Calculated properties

| compound | symmetry | system | functional | remark | result |
|---|---|---|---|---|---|
| TiNiGe4 | F222 | - | HSEsol+SOC | - | cell volume per atom 15.1 Å³ per atom |
| Fe2Mn3Pt2Ni | Pmm2 | +3% biaxial strain in the (001) plane | r²SCAN | - | near-Fermi-level density of states (DOS, window half-width ≈ 0.2 eV) 0.911 states/eV per atom; spin polarization P close to the Fermi level -38.37 %; largest on-site spin moment 3.501 μ_B |
| CF₅NS₂ | P1̄ | - | CAM-B3LYP | - | calculated minimum vertical band gap 7.869 eV |
| CuAg₃Zn₂Si₂S₈ | P1 | -2% [010] uniaxial strain | B1WC | - | calculated E_gap 2.44 eV |
| Rb₃KIn₄As₄H₄ | R3m | - | r²SCAN | - | calculated minimum vertical band gap 1.188 eV |
| FeSi-type RuSi | P213 | +2.4% uniaxial strain along [110], other dimensions held | r²SCAN | - | strain-induced change in total energy 8.739 meV atom⁻¹; stress along the uniaxial loading direction (positive for tension) 8.712 GPa |
| Mo₂STe₃ | P3m1 | P3m1-type order, 18% pairs of dissimilar atoms | rev-vdW-DF2 | doubtful: a label or description may not fit the structure that was computed | energy measured from that of the P3m1 ordering with an unlike-pair fraction of 22% -0.435 meV atom⁻¹ |
| Ni₂Cu₂Al₃ | I4mm | - | PET-OMat-S (machine-learned potential) | - | enthalpy of formation -0.41 eV per atom |
| Al₅PSb₄ | I4̄ | 4.5 GPa | r²SCAN | - | cell volume per atom 25.7 Å³ per atom |
| KLi₂LaI₆ | R3 | - | PBEsol | - | enthalpy of formation -1.54 eV per atom |
| TiSn₂Pt₂Se₁₀ | P3m1 | - | mBEEF | doubtful: it includes the strain energy of another functional's geometry | enthalpy of formation -0.49 eV per atom |
| ZnMn₂TiO₆ | R3 | (0001)-plane biaxial strain: -1.5% | HSE06 | - | length of lattice vector a 4.951 Å; unit-cell edge length c 14.25 Å; density ρ 5.253 g/cm3; mean nearest-neighbour distance 1.899 Å; shortest bond length from Mn to its first coordination sphere 1.861 Å; d_max from Mn to its first coordination shell 2.250 Å |